First-principles data

| crystal | space group | system | method | result |
|---|---|---|---|---|
| hexagonal AuPtCa2P2 | P-6m2, no. 187 | +1.5% (001) biaxial strain | HSE06 | density of states within about 0.2 eV of the Fermi level 0.158 states/eV per atom; energy relative to the unstrained cell 3.565 meV/atom; mean in-plane stress, positive in tension 1.950 GPa |
| rhombohedral Al4NiPtRh2 | R-3m, no. 166 | - | LDA | density of states within about 0.2 eV of the Fermi level 0.559 states/eV per atom |
| triclinic Si5Ge3 | P1, no. 1 | - | PBEsol | density of states within about 0.2 eV of the Fermi level 0.174 states/eV per atom |
| trigonal Zn2Au2YMg | P-3m1, no. 164 | - | WC | density of states within about 0.2 eV of the Fermi level 0.449 states/eV per atom |